Simulation summary

Q: What does Boltzmann transport at a constant relaxation time (r2SCAN's bands fitted to HSE06's, with spin-orbit coupling) give for AgCuHgGeTe4 [I-4, tetragonal] (temperature: 300, bands: hse06)?
A: The Seebeck coefficient without doping at 300 K is -135 μV/K.

Q: What does Boltzmann transport at a constant relaxation time (r2SCAN's bands fitted to HSE06's, with spin-orbit coupling) give for ordered Sn0.75Ge0.25 [Pna21, orthorhombic] (temperature: 300, bands: hse06)?
A: The Seebeck coefficient without doping at 300 K is -71 μV/K.